## Ta3AuZn2 in P4/mmm
GGA-PBEsol results
density of states within about 0.2 eV of the Fermi level: 0.490 states/eV per atom
shear modulus (Hill average): 81.33 GPa
Young's modulus (Hill average): 213.1 GPa
elastic constant C11: 311.4 GPa
elastic constant C12: 103.9 GPa
elastic constant C13: 148.5 GPa

## Pb5C4Ge in I-4m2
GGA-PBEsol results
remark: without LO-TO splitting
top optical phonon: 509 cm⁻¹

## ZrSi2C3 in Imm2
HSE06 hybrid DFT results
remark: doubtful: two programs disagree under PBEsol
lattice constant b: 9.912 Å

## 2H-CuAlO2 in P63/mmc, -0.8% biaxial strain in the (10-10) plane
mBJ results
calculated band gap: 2.26 eV

## CuCdAlS3 in Cm
PET-OMAD-S (machine-learned potential) results
remark: without LO-TO splitting
top optical phonon: 457 cm⁻¹

## TiTaSnSe6 in P3m1
vdW-DF-cx results
density of states within about 0.2 eV of the Fermi level: 0.351 states/eV per atom

## Ta4Nb3 in P6/mmm, -3.6% biaxial strain in the (0001) plane, other dimensions held
r2SCAN meta-GGA results
mean distance to the nearest neighbour: 2.630 Å
shortest distance from Nb to its first shell of neighbours: 2.512 Å
longest distance from Nb to its first shell of neighbours: 2.512 Å

## Sn3ZnO4 in Amm2
HSE06 hybrid DFT results
calculated band gap: 1.33 eV

## Pt2S3Te in P3m1
AM05+SOC results
density of states within about 0.2 eV of the Fermi level: 0.207 states/eV per atom

## PbZnS2 in Pmn2_1, at 2 GPa
GLLB-SC results
calculated band gap: 0.91 eV

## SnHg4Se5 in I-4
MACE-MPA-0 (machine-learned potential) results
bulk modulus: 32 GPa

## lanthanum(III) selenide (La2Se3) in R-3c
rMS-RPBEl results
calculated smallest direct gap: 2.671 eV
experimental value: La2Se3 (I-43d): band gap = 2.3 eV